DFT results

HSE06 gives GaMo4Te8 (F-43m) a max abs(m) in Mo atomic spheres of 0.24 Bohr magnetons.
HSE06 gives Ag2Ta2O7 (silver tantalum oxide) (Fd-3m) a max abs(m) in O atomic spheres of 0.78 Bohr magnetons and a max abs(m) in Ag atomic spheres of 0.48 Bohr magnetons.
HSE06 predicts that Rb3Nb2Br9 (rubidium niobium bromide) (P63/mmc) has a max abs(m) in Nb atomic spheres of 0.60 Bohr magnetons.
HSE06 gives MnTaO5 (manganese tantalum oxide) (Pnma) a max abs(m) in Mn atomic spheres of 1.45 Bohr magnetons.
HSE06 gives SrCuZn(PO4)2 (P-1) a max abs(m) in Cu atomic spheres of 0.78 Bohr magnetons.
HSE06 gives RbTlV2Cl8 (rubidium thallium vanadium chloride) (R-3) a max abs(m) in V atomic spheres of 1.66 Bohr magnetons.
HSE06 predicts that BaMnP2O7 (P-1) has a max abs(m) in Mn atomic spheres of 4.20 Bohr magnetons.
HSE06 gives Nb3O8 (niobium oxide) (Pmma) a max abs(m) in O atomic spheres of 0.24 Bohr magnetons.